Within optB88-vdW//rev-vdW-DF2, Al(acac)I adsorbed on Al/Ir-terminated IrAl(110) (acac: acetylacetonate) (remark: the same calculation in rev-vdW-DF2 missed its lab check) is found to have a formation energy (against Al(s), CH4(g), H2O(g), HI(g) and H2(g)) of -0.24 eV.
the conversion of cyclo[C(CH₂CH₃)(SiH)CHCHCHCH]* to cyclo[C(CH₂CH₃)(Si)CHCHCHCH]* + H* over IrSi(011) (Si-terminated, axes chosen so that b < a < c) was studied in optB88-vdW//rev-vdW-DF2 (remark: not checked against measurements), where its reaction energy (each species adsorbed separately) equals 0.13 eV.